Computed values

| Compound | Theory | Remark | Energy barrier for passing through the sheet from the landing site [eV] |
|---|---|---|---|
| single O atom on free-standing graphene, V6 pore, 6 rim C–F terminations (one F per rim atom) | HSE06-D3(BJ) on r2SCAN+rVV10 geometries | r2SCAN+rVV10 missed the one such barrier measured; only between two bound sites, not for getting free; partly strain, at r2SCAN+rVV10's lattice constant | 1.42 |
| Si/h-BN (one atom on a pristine free-standing monolayer) | RPBE-D3(0) on r2SCAN+rVV10 geometries | r2SCAN+rVV10 missed the one such barrier measured; bonds of the sheet break open; the atom probably desorbs more easily than it passes; assumes that the spin changes freely; partly strain, at r2SCAN+rVV10's lattice constant | 4.94 |